| compound | space group | case | functional | remark | result |
|---|---|---|---|---|---|
| gaseous NiOBr⁺ | - | rearranged, cation of: bromooxonickel | ωB97M-V//ωB97X-D3(BJ) | - | spin multiplicity of the ground state 3 |
| silicon atom replacing sulfur in a free-standing 2H-MoS2 monolayer | - | - | DFT-HSE06 | such sites, shapes and spins missed their lab check | N_↑ − N_↓ (q = +2) 0.0 μB; nearest-neighbor Si–S distance in charge state +2 2.36 angstrom; Bader charge of the Si atom in charge state +2 0.85 e; N_↑ − N_↓ (q = +1) 1 μB; nearest-neighbor Si–S distance in charge state +1 2.49 angstrom; Bader charge of the Si atom in charge state +1 0.53 e |
| isolated slab with 2 metal-atom layers built from bulk ferroelectric Pca21 ZrO2 in the (001) orientation | - | polar axis c, 1×2 cell, with 1 × (O²⁻ added on the positive face and O²⁻ taken off on the negative face) per 53 Å² cell, faces named by its polarization as cut | LDA on r²SCAN+rVV10 geometries | not checked against measurements; the film left that phase as it relaxed, and what it became depends on the search | slab energy in excess of the bulk crystal divided by the total area of both surfaces 1.552 J m⁻²; relative energy ΔE referenced to monoclinic P21/c bulk 1332.9 meV per cation; E_vac at the face with positive polarisation charge referenced to E_vac at the face with negative polarisation charge 0.27 eV |
| MoF6 on bare CoSi2(111) terminated by a Si-Co-Si trilayer | - | coverage 0.91 per nm², intact | rev-vdW-DF2 | partly dissociated, with a bond stretched by over 18%; distant slab atoms move, so it may depend on the cell's size; at best metastable, as a reacted form is lower in r2SCAN+rVV10 | shortest F(adsorbate)-Si(surface) bond length 1.72 angstrom |
| Au_5 on clean Si(100)-p(2×2) with buckled dimers | - | lowest form found, unreacted with the surface | r²SCAN+rVV10 | this method missed its lab check | formation energy per atom relative to the bulk metal -0.01 eV; mean adsorption energy per atom relative to free atoms (positive = exothermic) 3.83 eV |
| wet-etch step in which aqueous OH⁻ breaks the Zr-O bond of the ZrO2 cluster model Zr(OH)2F-OZr(OH)3 | - | 3 further explicit waters, etchant at 1 mol/L, hydrolysis | ωB97M-V/SMD//B3LYP-D4 | this method missed its lab check; the metal has fewer neighbors than in many solids, so may react far more easily than its film; the metal may hold too few waters; ωB97M-V's barriers on metals are below measured ones; forms with a further bridge, which can be much lower, were left out | Δ‡G at 25 °C (greatest increase from the reactants or any preceding local minimum) 55.5 kJ/mol; log10 of the per-bond transition state theory rate in s⁻¹ at 25 °C in 1 M etchant 3.1 |
| Au/1H-MoS2 free-standing monolayer with two adjacent top-face S monovacancies (one Au atom) | - | - | HSE06+rVV10 on r²SCAN+rVV10 geometries | not checked against measurements | ΔE‡ for downward passage through the sheet, relative to the landing site on the upper face 5.16 eV; E_b(bottom→top) through the sheet, referenced to the landing site 2.94 eV |
| the reaction CH3Br* → CH3* + Br* on Mo(111) | - | - | RPBE//rev-vdW-DF2 | - | E_TS − E_IS, with the adsorbed reactant as initial state 0.21 eV; E_TS relative to the gas-phase reactant 0.15 eV |
| the gas-phase ion-pair formation e⁻ + Al(nPr)Cl → AlCl⁻ + nPr⁺ (rearranged) + e⁻ | - | - | PBE0-D3(BJ)//ωB97X-D3(BJ) | not checked against measurements | minimum energy thermochemically required for the reaction at 0 K 8.30 eV |
| wurtzite AlN with 16.7% Ca and 16.7% Si on the cation sublattice | - | (0001) film at +1% biaxial strain, one quasi-random Al32Ca8Si8N48 cell, single domain | r²SCAN+rVV10 | - | clamped-ion piezoelectric constant e33 -0.42 C/m2; internal-relaxation part of the piezoelectric stress coefficient e33 1.68 C/m2; elastic stiffness coefficient C33, clamped-ion contribution 415 GPa |
| amorphous InGaZnO_x (In/Ga/Zn molar ratio 3/1/1) | - | O atom (bonded to 3 In and 1 Zn; 3.01 Å from the defect) at an O vacancy holding two H (charge 0; as two H on metals; the missing O was bonded to 3 In and 1 Ga; nearest metals Ga at 1.8 Å, In at 2.3 Å, In at 2.7 Å, In at 2.7 Å and In at 3.4 Å) | DFT-r2SCAN | such values missed their lab check; a learned potential made the glass; the sign means little, as η is near 1 | C_Q(¹⁷O) -2.97 MHz; asymmetry parameter η of the electric field gradient tensor 0.97 |
| ordinary germanium-germanium bond near the boundary between nitridated GeO2 and the Ge(001) surface | - | 1.1 Å into the Ge from interface 2, total charge 0, reaction: Ge-Ge + H2 → Ge-H + H-Ge | RPBE | one path at one site in one model; not checked against measurements | relative energy of the initial state (zero: separated neutral site and H2 gas molecule) 0.63 eV; transition-state energy relative to the isolated neutral site and gas-phase H2 3.07 eV; formation energy of the final state from the neutral site and gas-phase H2 1.71 eV |
| amorphous InGaZnO4 with a low mass density of 5.24 g cm⁻³ | - | O atom (neighbours Zn at 1.93 Å (which has 4 O), Ga at 1.94 Å (3 O), In at 2.23 Å (5 O), In at 2.27 Å (6 O); 3.09 Å from the defect) at an O vacancy holding one H (charge 0; as H on metal; the missing O was bonded to 2 Ga and 1 Zn; nearest metals Ga at 1.8 Å, Ga at 2.0 Å, Zn at 2.3 Å, In at 3.4 Å and In at 3.9 Å) | DFT-r2SCAN | not checked against measurements; a learned potential made the glass; it may ionize in a larger cell; this form is never the stable one in HSE06 | ¹⁷O isotropic hfcc -44.7 MHz; ¹⁷O hyperfine principal value (smallest in magnitude) -38.3 MHz; ¹⁷O hyperfine coupling A_yy (intermediate-magnitude principal value) -38.4 MHz; largest-magnitude ¹⁷O A-tensor principal component -57.5 MHz |
| initially bare wurtzite ZnO(10-10) after replacing 3.0 O per nm² by 2 Cl apiece | - | removal of one surface atom as ZnCl2(g), 1.34 nm² cell | rev-vdW-DF2//r²SCAN+rVV10 | not checked against measurements; a rebuilt layer, which a real surface needn't reach; an upper bound | ΔE_removal at the most favorable site found, with any ligands drawn from the surface 2.29 eV |
| Bi-doped SiGe (F-43m, 6.25% of Ge sites substituted, 1.5×10²¹ cm⁻³) | - | ordered alloy, periodic array of neutral dopants, at the undoped r2SCAN lattice, no spin-orbit coupling | TASK on r²SCAN geometries | not checked against measurements | ΔE of the lowest split CBM level (doped minus undoped) -0.225 eV; Bloch spectral weight of the lowest-lying level of the split CB edge 79 %; ΔE_C on doping, 2nd-lowest sublevel of the split edge 0.345 eV; unfolded spectral weight of the second-lowest component of the split conduction band minimum 18 % |
| hydrolysis of the Si–O bond in Si(OH)3-OGa(OH)2(H2O) (gallium silicate cluster model) by water in aqueous solution | - | 3 further explicit waters, in pure water, an alternative to the lowest path found, associative path | ωB97M-V/C-PCM//B3LYP-D4 | this method missed its lab check; the metal has fewer neighbors than in many solids, so may react far more easily than its film; the metal may hold too few waters; forms with a further bridge, which can be much lower, were left out | Δ‡G at 25 °C (greatest increase from the reactants or any preceding local minimum) 80.0 kJ/mol |
| Cu2O(100) slab with 5.6 bridge-bonded OH per nm² (native Cu oxide model) | - | tricarbonyl(1,3-cyclohexadiene)ruthenium adsorbed, 1.43 nm² cell | transition-state theory on HSE06-D3(BJ)//r²SCAN+rVV10 | not checked against measurements | Arrhenius activation energy E_a,des for desorption of the intact molecule, T = 250 °C 0.76 eV; lg(k_des/s⁻¹), molecular desorption, T = 150 °C 8.6; lg(k_des/s⁻¹), molecular desorption, T = 250 °C 10.3; lg(k_des/s⁻¹), molecular desorption, T = 350 °C 11.5; lg(k_des/s⁻¹), molecular desorption, T = 450 °C 12.3 |
| neutral Cu atom interacting with a neutral Pd atom in vacuum | - | lowest electronic state found, relative to the separate atoms | scalar-relativistic CCSD(T) | not checked against measurements | interatomic potential at 1.6 Å 6.811 eV; interatomic potential at 2 Å -0.526 eV; interatomic potential at 2.2 Å -1.123 eV |
| clean Cu(111) | - | reaction Hf(NEtMe)4 → C12H31HfN4* + H* (by C-H scission; Hf(NEtMe)4 = tetrakis(ethylmethylamido)hafnium) at a full inhibitor layer of pyridine (bound by pyridine → C5H4N* + ½ H2; 4.7 per nm²), 1.48 nm² cell, gas at 10 Pa | transition-state theory on optB88-vdW//r²SCAN+rVV10 | not checked against measurements; a higher saddle may lie on the way; the inhibitors move aside, over an unknown barrier; with estimated vibrations | Arrhenius parameter E_a for the rate constant from the adsorbed state at 250 °C 2.72 eV; decadic logarithm of the rate coefficient in s⁻¹ for reaction out of the adsorbed state at 250 °C -13.8; log10 of the backward rate constant (s⁻¹) at 250 °C 8.6; log10 of the reaction probability per surface collision at 250 °C -26.1 |
| BN | F-43m | C on B's site next to a vacancy of B, charge -2, atom: C with 4 N at 1.39 to 1.57 Å, part of the defect | HSE06 ΔSCF on r²SCAN geometries | such values missed their lab check | C 1s BE shift referenced to the carbon-on-nitrogen defect with charge -1 7.57 eV |
| extra La atom in H-free amorphous silicon oxycarbide with 9% C | - | charge +1, mean over cells | r²SCAN+rVV10 on r²SCAN geometries | not checked against measurements; the glass is a bond-switching model; an electronic state is unsure; a lower path may be missing; charge or spin leaves the guest in some cells | energy barrier to migrate 10 Å from the most stable site 3.33 eV |
| B1 zirconium mononitride | - | diffusion of interstitial F, path: the lowest for long-range travel | RPBE | not checked against measurements | ΔP_min, lowest principal value of the transition-state elastic dipole tensor less the orientational average of the ground-state one (P > 0 for expansion) -13.9 eV; intermediate principal value of the saddle-point elastic dipole tensor relative to the orientation-averaged ground state (positive = expansive) 13.3 eV; max. principal value of the migration dipole tensor, transition state minus orientational average of the ground state (> 0 for expansion) 19.1 eV |
| amorphous InGaZnO_x (In/Ga/Zn molar ratio 3/2/1) | - | O atom (bonded to 3 In; 3.18 Å from the defect) at an O vacancy holding two H (charge +2; as one H on metal and a hydroxyl; the missing O was bonded to 2 In, 1 Ga and 1 Zn; nearest metals Ga at 1.9 Å, Zn at 2.4 Å, In at 2.7 Å, In at 3.0 Å and In at 3.7 Å) | LAK on r²SCAN geometries | such values missed their lab check; a learned potential made the glass | C_Q(¹⁷O) 5.41 MHz |
| the reaction CHCC* → CHC* + C* on Si-terminated PtSi(011) (axes b < a < c) | - | - | optB88-vdW//rev-vdW-DF2 | not checked against measurements | reaction energy E_rxn, non-interacting separate adsorbates 1.39 eV |